DFT results

formula  space group  functional  result
rhombohedral Na3Sc3USe8  R-3m, #166  r2SCAN+rVV10  volume 25 Å^3/atom
tetragonal MgNi4P2  P42/mnm, #136  r²SCAN  width of the hyperbolic frequency range 0.00 eV; ⟨ε_2^inter⟩ (800–2500 nm) 52
monoclinic C14H12Br2N2Pb  C2/c, #15  r2SCAN+rVV10 shifted to the HSE06 gap  long-wavelength refractive index 1.94; high-frequency relative permittivity 3.78; RI at 589 nm 2.03; double refraction at long wavelengths 0.336; 589 nm birefringence 0.405; Abbe number 13
monoclinic LaAsP  P21/c, #14  r²SCAN  number of 5d electrons per lanthanum atom in filled states 2.0; number of 4f electrons per lanthanum atom in filled states 0.2; band center ε_4f − E_VBM of occupied La states -1.69 eV; number of 4s electrons per arsenic atom in filled states 1.6; band center ε_4s − E_VBM of occupied As states -10.69 eV; number of 4p electrons per arsenic atom in filled states 3.4
Bi2CdTcO6  R3  r2SCAN shifted to the HSE06 gap  long-wavelength refractive index 2.46; high-frequency relative permittivity 6.03; RI at 589 nm 2.61; double refraction at long wavelengths 0.087; 589 nm birefringence 0.124; photon energy at which the direct absorption coefficient reaches 1 μm⁻¹ 2.79 eV
CaPt2InGe  P4/nmm  r²SCAN  number of 5d electrons per platinum atom in filled states 9.1; E_F-referenced center of mass of the occupied Pt 5d partial DOS -3.61 eV; number of 5s electrons per indium atom in filled states 1.2; E_F-referenced center of mass of the occupied In 5s partial DOS -6.07 eV; number of 5p electrons per indium atom in filled states 2.2; E_F-referenced center of mass of the occupied In 5p partial DOS -3.55 eV
orthorhombic Sc5Pt2Au  Pbam, #55  r²SCAN  unscreened Drude plasma energy 2.24 eV; unscreened plasma energy (minimum over polarisation directions) 1.86 eV; lowest bulk plasmon energy 12.53 eV; plasmonic quality factor −ε_1/ε_2 at 633 nm 0.23; percentage of solar radiation absorbed by an opaque slab 46 %; luminous transmittance of a 10 nm thick film 37 %
NaYNiWO6  P21  r2SCAN+U  m_h* (5° from c*) 3.0 mₑ; hole effective mass along b 8.7 mₑ; effective mass of holes at 5° to the a-axis 13 mₑ
monoclinic C4H4N2S2  P21/c, #14  r2SCAN+rVV10 shifted to the HSE06 gap  long-wavelength refractive index 2.01; high-frequency relative permittivity 4.05; RI at 589 nm 2.13; double refraction at long wavelengths 0.640; 589 nm birefringence 0.788; Abbe number 10
In7Bi  I4/mmm  r²SCAN  mean Bader atomic volume of indium 26.7 Å^3; mean Bader atomic volume of bismuth 32.2 Å^3
rhombohedral Zn2MnNpO6  R-3, #148  r2SCAN+U  conduction-band effective mass 3.20 mₑ
Nb6RuAu  Pm-3  r²SCAN  CIELAB lightness 86; colour parameter a* 0.00; colour coordinate b* 2; C* 2